| formula | symmetry | case | theory | net magnetization [Bohr magnetons per atom] |
|---|---|---|---|---|
| CoPd2Ni | Pmm2 | (110) surface, 8.5 Å film | DFT (PBEsol) | 0.8 |
| MnCoPtNi | Imma | - | revPBE | 1.3 |
| TiNi2O4 | No. 227 | - | LAK | 0.6 |
| (11-20) Co2Fe surface | No. 187 | 7.3 Å thick film | DFT (PBEsol) | 2.1 |